* manganese gallium oxide (MnGa$_4$O$_8$) (space group C2/m): r²SCAN+U net magnetic moment μ 0.23 Bohr magnetons per atom
* titania (TiO$_2$) (space group P3$_1$21): r2SCAN first-neighbor distance r(Ti–O) 1.81 Å
* SnSi$_2$Te$_6$ (space group C2/c): r²SCAN+rVV10 tin 5s occupation number per atom 1.9, DOS-weighted average of E − E$_{VBM}$ over occupied Sn 5s states -6.22 eV, tin 5p occupation number per atom 2.0, silicon 3p occupation number per atom 2.5, tellurium 5s occupation number per atom 1.8, DOS-weighted average of E − E$_{VBM}$ over occupied Te 5s states -11.33 eV
* intermetallic Mg$_5$Ag$_4$ (space group I4/mmm): r2SCAN volume-normalized absorption cross section of a small nanosphere in water (400–700 nm) 12 μm²/μm³, volume-normalized absorption cross section of a small nanosphere in water (700–1350 nm) 3.7 μm²/μm³
* B2 CdGd: r2SCAN real part of the dielectric function at 633 nm -4.1, imaginary permittivity ε″ at 633 nm 18
* barium niobium telluride (BaNb$_3$Te$_3$) (space group P2$_1$/m): r²SCAN+rVV10 Nb–Nb nearest-neighbor distance 2.66 Å, first-neighbor distance r(Nb–Te) 2.89 Å, first-neighbor distance r(Ba–Te) 3.53 Å
* stannite Cu2CdSiTe4 (space group I-42m): r²SCAN+rVV10 shifted to the HSE06 gap calculated E$_{onset}$ − E$_g$ 0.07 eV, direct absorption onset at α = 10 μm⁻¹ 2.11 eV, α$_{dir}$(589 nm) 10 per μm, photovoltaic efficiency limit of a 0.5 μm film from direct optical transitions 30.6 %
* cesium rubidium cadmium fluoride (CsRbCdF$_4$) (space group I4mm): r2SCAN VB1–VB2 splitting 0.01 eV
* intermetallic La$_2$RuIrIn$_4$ (space group Amm2): r2SCAN interband contribution to ε$_2$ at 3 eV 17, interband contribution to ε$_2$ at 5 eV 8.4
* strontium bismuth bromide (Sr$_5$Bi$_3$Br) (space group P6$_3$/mcm): r²SCAN+rVV10 cell volume per atom 34.7 Å³/atom
* LiPuO$_6$P (space group P$\bar{1}$): r2SCAN density of states effective mass for electrons 9.6 m_e, N$_c$ at 300 K 7.5e+20 cm^-3, energy offset of the next same-spin conduction band 0.04 eV, opposite-spin CB edge relative to the overall CB minimum 0.32 eV, effective mass of a hole (m*$_h$) 8.9 m_e, DOS effective mass m*$_{DOS}$ (holes) 11 m_e
* iron tin bromide (Fe$_2$SnBr$_8$) (space group C2/m): r²SCAN+U+rVV10 largest on-site spin moment (sphere-integrated) 3.84 Bohr magnetons
* indium tin telluride (In$_3$SnTe$_4$) (space group I4/mmm): r²SCAN+rVV10 L* value 79, CIE 1976 a* coordinate -8, b* coordinate in CIELAB colour space -4, C* value in CIELAB color space 9
* titanium vanadium gallium nitride (Ti$_3$VGa$_2$N$_2$) (space group P3m1): r2SCAN (remark: metallic, and in good metals electrons carry most of the heat) Pugh's ratio B/G 1.39, longitudinal wave velocity 7.48 km s⁻¹, transverse speed of sound 4.53 km s⁻¹, Debye-averaged speed of sound 5.01 km s⁻¹, T$_D$ 641 K, κ$_L$,min 1.7 W/(m·K)
* calcium platinum gallium boride (Ca$_2$Pt$_6$GaB) (space group R$\bar{3}$m): r2SCAN volume-normalized absorption cross section of a small nanosphere in water (400–700 nm) 16 μm²/μm³, volume-normalized absorption cross section of a small nanosphere in water (700–1350 nm) 5.4 μm²/μm³
* AgSiF5 (space group C2/c): r2SCAN VB1–VB2 splitting 0.00 eV